Simulation summary

Compound & Case & Functional & net Bader charge on Hf in the ground state [e] & Hf Bader charge variation ΔQ with respect to the perfect lattice [e] \\
\hline
monoclinic hafnium oxide & (Nb_Hf + C_O) complex, charge -1, on the O site with 4 Hf at 2.14 to 2.25 Å, atom: Hf with 6 O at 2.05 to 2.27 Å and 1 C at 2.20 Å, 2.2 Å from the defect & r²SCAN & 2.54 & -0.11 \\